Computed values

With PBE0-D3(BJ)//ωB97X-D3(BJ), we obtain for the gas-phase dissociation 4-MeC6H4NH2 → C6H6N (SMILES Nc1cc[c]cc1) + CH3 (parent molecule: 4-methylaniline) (remark: not checked against measurements) a BDE(0 K) of 4.36 eV.
Calculations on the gas-phase dissociation norbornadiene → C7H7 (SMILES C1=CC2C=C[C]1C2) + H (parent molecule: bicyclo[2.2.1]hepta-2,5-diene) with CCSD(T)//ωB97X-D3(BJ) (remark: not checked against measurements) yield a BDE(0 K) of 4.65 eV.